First-principles data

We ran HSE06-D3(BJ)//r²SCAN+rVV10 on the reaction HfI* + F* + HI(g) → HfI2* + HF(g) at a top Hf atom (originally bonded to 5 F and 1 O) on am-HfO2 with 6.7 F per nm² of surface (surface area of 1.19 nm² per cell) (remark: not checked against measurements; a state may be metastable; one patch of a glass that a learned potential made; the surface is metastable, as it has a lower form) and found that its reaction energy of the ligand's uptake is 0.22 eV.
When the reaction Al* + F* + HCOOH(g) → Al(HCOO)* + HF(g) at a top Al atom (originally bonded to 3 O and 3 F) on fluorinated α-Al2O3(0001), θ(F) = 15.3 nm⁻² (surface area of 1.37 nm² per cell) is calculated with RPBE//r²SCAN+rVV10 (remark: not checked against measurements), the reaction energy of the ligand's uptake is 0.95 eV.